## GdBiTe3 [No. 160]
r²SCAN+rVV10 results
energy of formation: -0.9 eV/atom

## Zr5Ta3C7 [Cm]
PBE results
energy of formation: -0.8 eV/atom

## GeH2Br2 [P1]
r²SCAN+D4 results
energy of formation: -0.3 eV/atom

## PbBiO2I [P4/nmm]
HSE06 results
energy of formation: -1.0 eV/atom

## Cs2Al4O7 [No. 2]
r2SCAN results
energy of formation: -2.9 eV/atom

## CsHg2Se3 [No. 5]
r²SCAN+rVV10 results
energy of formation: -0.6 eV/atom

## NaW2O6 [No. 123]
HSE06 results
energy of formation: -2.1 eV/atom

## Ba3GeSe [R3c]
r²SCAN+rVV10 results
energy of formation: -1.2 eV/atom

## HfSnO4 [No. 30]
HSE06 results
energy of formation: -2.6 eV/atom

## Lu5Ge3C [P63/mcm]
r2SCAN results
energy of formation: -0.8 eV/atom

## TcMnAs [No. 62]
r2SCAN results
energy of formation: -0.2 eV/atom

## CsBaAu3Sb2 [No. 166]
r²SCAN+rVV10 results
energy of formation: -0.6 eV/atom

## CsAgAlF6 [No. 15]
r2SCAN results
energy of formation: -2.9 eV/atom

## Th2Ir3Si5 [No. 72]
PBE results
energy of formation: -1.0 eV/atom

## NaNi2O4 [R-3m]
r2SCAN results
energy of formation: -1.2 eV/atom

## K3Cr2VO6 [C2/m]
r2SCAN results
energy of formation: -2.2 eV/atom